We ran r2SCAN on Nb$_{2}$CP (P6$_{3}$/mmc, No. 194) and found that its Drude plasma frequency calculated with r2SCAN is 5.13 eV, its 300 K resistivity of 8-nm-wide square nanowires calculated with the r²SCAN functional is 30.9 micro-ohm cm, its Ziman resistivity ρ$_{e}$-ph at T = 77 K is 1.67 micro-ohm cm, its r2SCAN phonon-limited TCR at room temperature is 0.42 % per K, its Drude mean free time of electrons at room temperature from the r2SCAN functional is 10.2 fs and its ρ$_{max}$/ρ$_{min}$ over crystal directions in r2SCAN is 1.17.
We ran r2SCAN+rVV10 on Bi$_{2}$S$_{2}$IBr (Pmm2, No. 25) and found that its formation energy is -0.52 eV per atom.
When Pa$_{2}$NiSi$_{3}$ (P-6m2, No. 187) is calculated with r2SCAN, the atomic volume is 17.9 A^3/atom.
We ran HSE06 on Mg2Zn3SeS4 (I-4m2) and found that its theoretical energy gap is 3.47 eV.
When TiCo2P6 (P21/c) is calculated with PBEsol, the atomic volume is 13.8 A^3/atom.
We ran r2SCAN on MnP-type ZrTe (Pnma, No. 62) and found that its formation energy is -1.01 eV per atom.
We ran HSE06 on Hg2ZrF8 (I-42m) and found that its theoretical energy gap is 4.55 eV.
We ran r2SCAN on BaIrSn3 (I4mm) and found that its 300 K resistivity of 8-nm-wide square nanowires calculated with the r²SCAN functional is 38.4 micro-ohm cm.